* MFM capacitor of tetragonal (P4mm) PbZr₀.₅Ti₀.₅O₃ (001) with its Ir-terminated IrAl(001) top and bottom electrodes shorted, 16 cation planes thick, ending in (Zr,Ti)O2 below and PbO above, ordered alloy, CsCl-type IrAl strained to fit the film, abrupt single-domain model, polarized toward the top interface, planes counted from the interface that the polarization points away from: r²SCAN+rVV10 (remark: not checked against measurements; the electrode is strained by up to 5.7%) out-of-plane polar shift between the cation and anion sublattices at cation layer 1 0.33 angstrom, out-of-plane polar shift between the cation and anion sublattices at cation layer 2 0.45 angstrom, out-of-plane polar shift between the cation and anion sublattices at cation layer 3 0.36 angstrom, out-of-plane polar shift between the cation and anion sublattices at cation layer 4 0.48 angstrom, out-of-plane polar shift between the cation and anion sublattices at cation layer 5 0.36 angstrom, out-of-plane polar shift between the cation and anion sublattices at cation layer 6 0.48 angstrom